DFT results

zinc tantalate (ZnTa₂O₆) (P4₂/mnm), tellurium-for-tantalum substitution (TeTa), substitution level 1/8
functional: PBEsol
remark: doubtful
total magnetization of the cell: 0.332 μ_B
maximum spin magnetic moment on a single atom: 0.064 μ_B

Ba3MnSn2O9 (P-3m1), Bi substituting for Sn, 1 in 4
functional: WC
total magnetization of the cell: 6.92 μ_B
maximum spin magnetic moment on a single atom: 2.852 μ_B